DFT results

[HSE06] Zr3Sn in Pm-3m, In substituting for Sn, 1 in 8: N(E) within ~0.4 eV of EF = 0.864 states/eV per atom
[optB88-vdW] hexagonal Ti₃Sn, Mg_Sn defect, 1 out of 6: N(E) within ~0.4 eV of EF = 1.250 states/eV per atom
[rVV10] TaSn2SSe5 in P3m1, neutral S-on-Se antisite (site 5 of 5), 36-atom cell: N(E) within ~0.4 eV of EF = 0.296 states/eV per atom
[PBEsol] β-dichromium nitride in P-31m, B_N defect (site 1 of 2), x_B = 11.1%: N(E) within ~0.4 eV of EF = 1.037 states/eV per atom, spin polarisation of the electronic states near the Fermi level = 2.99 %, maximum local spin moment = 0.387 μB
[LDA] MnCo2Sn in P4/mmm, neutral Co-on-Sn antisite, 32-atom cell: N(E) within ~0.4 eV of EF = 0.749 states/eV per atom, spin polarisation of the electronic states near the Fermi level = 2.64 %, total spin moment per cell = 43.82 μB, maximum local spin moment = 3.133 μB
[HSE06] Y₂Ir₃GaSi₄ in C222, Al_Si defect (site 3 of 3), 1 out of 12: N(E) within ~0.4 eV of EF = 0.359 states/eV per atom
[PBEsol] Hf2AgS4 in Fd-3m, Au substituting for Ag, 25% Au: N(E) within ~0.4 eV of EF = 0.360 states/eV per atom
[r2SCAN] Sr₃Ag₈In₃ in C2/m: N(E) within ~0.4 eV of EF = 0.431 states/eV per atom
[BEEF-vdW] Nb2C in P-3m1, Ge substituting for C, 1 in 9: N(E) within ~0.4 eV of EF = 0.555 states/eV per atom
[r2SCAN] Ti₈C₃N₂ in C2/m, neutral Vac_C defect (site 1 of 2), supercell of 26 atoms: N(E) within ~0.4 eV of EF = 0.593 states/eV per atom
[HSE06] MgAu₅Al in P4/mmm, In_Au defect (12-fold site), 1 out of 20 (remark: doubtful): N(E) within ~0.4 eV of EF = 0.227 states/eV per atom
[TM] Ba₂IrAgN in P4/mmm, B_N defect, 1 out of 6: N(E) within ~0.4 eV of EF = 0.399 states/eV per atom
[PBEsol] Cu2I3 in Cc, Zn substituting for Cu (site 2 of 2), 1 in 12: N(E) within ~0.4 eV of EF = 0.715 states/eV per atom
[MS0] B2 PdAl in Pm-3m, Au substituting for Pd, 1 in 16: N(E) within ~0.4 eV of EF = 0.319 states/eV per atom
[PBEsol] MoW₂O₈ in Amm2, N_O defect (site 2 of 6), x_N = 6.25%: N(E) within ~0.4 eV of EF = 0.204 states/eV per atom
[AM05] ZrNbTa₂Ge₂ in P4mm: N(E) within ~0.4 eV of EF = 0.466 states/eV per atom
[HSEsol] Ba₂MgSbO₆ in Fm-3m, neutral Nᵢ defect, supercell of 30 atoms: N(E) within ~0.4 eV of EF = 0.001 states/eV per atom
[r2SCAN] Pd2CuSn4 in C2/m: N(E) within ~0.4 eV of EF = 0.357 states/eV per atom
[r²SCAN+rVV10] IrCoCu₂Al₆ in P3m1, Ni_Cu defect (next to 8 Al and 3 Co), x_Ni = 12.5%: N(E) within ~0.4 eV of EF = 0.288 states/eV per atom
[r²SCAN+D3(BJ)] Nb4Te3SeS4 in Pm: N(E) within ~0.4 eV of EF = 0.744 states/eV per atom
[HSE06] CaAu₁₀Ag₂ in P-1 (remark: doubtful): N(E) within ~0.4 eV of EF = 0.214 states/eV per atom
[r2SCAN] Pt₂Pd₉Ag in P4/mmm: N(E) within ~0.4 eV of EF = 1.469 states/eV per atom
[LDA] SrNiCuSi in P-6m2, Au_Cu defect, 1 out of 8: N(E) within ~0.4 eV of EF = 0.499 states/eV per atom
[PBEsol] LaRhSi₃ in I4mm: N(E) within ~0.4 eV of EF = 0.334 states/eV per atom